DFT results

r2SCAN+rVV10 gives B2 TiZn a V/N of 15.1 Å³/atom.

r2SCAN+U predicts that Ac2MnO6Tc (space group Fm-3m) has a V/N of 13.4 Å³/atom.

r²SCAN predicts that Cu7TlSn (space group P4/nmm) has a V/N of 15.6 Å³/atom.

PBEsol predicts that AuKRb2Se2 (space group R3m) has a ρ_calc of 4.38 g cm⁻³.

r²SCAN predicts that CsLi3Te2 (space group P-3m1) has a V/N of 28.9 Å³/atom.

r²SCAN gives Cu5LiSi2 (space group R-3m) a V/N of 11.6 Å³/atom.

HSEsol gives BaCs2I6Sn (space group P4/mmm) a net magnetic moment μ of 0.00 μ_B/atom.

PBEsol+U+V predicts that Co3FeK4O8 (space group P4mm) (element: Co) has a mean Hubbard parameter U from linear-response calculations of 6.69 eV, a mean linear-response V (metal–ligand) of 1.16 eV and a d character of the VBM (PBEsol+U+V) of 14 %.

r²SCAN gives Mn5O13P2 (space group P-1) a maximum local magnetic moment of 3.81 μ_B, a magnetization of 0.00 T and an E(lowest non-FM order) − E(FM) of -33 meV per magnetic atom.

HSE06 predicts that ilmenite LiNbO3 has a theoretical lowest direct bandgap of 5.61 eV and a ρ_calc of 4.41 g cm⁻³. Experimentally, LiNbO3 (R3c) has a smallest direct gap of 3.8 eV (single crystal, optical absorption) and a density of 4.65 g/cm³ (single crystal, 298 K).

PBE gives IrSn (space group C2/m) a net magnetic moment μ of 0.00 μ_B/atom.

r²SCAN gives NbWC (space group P4/nmm) a V/N of 13.1 Å³/atom.

r²SCAN predicts that KO3Ru (space group P63/mmc) has a formation energy from the elements of -1.42 eV/atom.

PBE gives B1 FK a ρ_calc of 2.42 g cm⁻³, a decomposition energy (negative if stable) of -1348 meV per atom and an atomization energy per atom of 3.73 eV/atom. When it is measured, the density is 2.48 g/cm³ (carobbiite) and the cohesive energy is 3.79 eV per atom (heats of formation).

PBE predicts that Ga2Os4TaV (space group P4/mmm) has a theoretical energy gap of 0.00 eV.

r2SCAN+D4 gives BrHO3 (space group Cc) a theoretical energy gap of 3.86 eV.

PBE predicts that Cr2TiO6 (space group Fddd) has a V/N of 10.9 Å³/atom.

r2SCAN+U predicts that F5MnSr (space group C2/c) has a net magnetic moment μ of 0.00 μ_B/atom.

r²SCAN gives SrBeCm2O5 (space group I4/mcm) a ρ_calc of 9.80 g cm⁻³, a decomposition energy (negative if stable) of 5 meV per atom and an atomization energy per atom of 6.31 eV/atom.

PBE predicts that LaO3Ti (space group R-3c) has a formation energy from the elements of -3.19 eV/atom.

r²SCAN gives GaOsSc2 (space group Fm-3m) a ρ_calc of 8.39 g cm⁻³, a decomposition energy (negative if stable) of -20 meV per atom, an atomization energy per atom of 5.33 eV/atom and a N(E_F) of 0.48 per eV per atom.

r²SCAN predicts that MgMnRbSb2 (space group P4222) has a formation energy from the elements of -0.49 eV/atom.

r2SCAN+U+rVV10 predicts that Br4F2K2V (space group I4/mmm) has a V/N of 25.8 Å³/atom.

r2SCAN+U predicts that FeO6Sr2Ti (space group P4/mmm) has a net magnetic moment μ of 0.00 μ_B/atom.